At the r2SCAN+rVV10 level, Si(111) terminated with 1 ML H (one per top Si atom) and loaded with 5.2 HCl/nm² (1.15 nm² slab cell) (remark: a rebuilt layer, which a real surface needn't reach; from a provisional projection) shows a mean H-Si ICOHP (added H bonded to 1 Si) of -6.11 eV and a mean H-Si bond order ICOBI (added H bonded to 1 Si) of 0.93.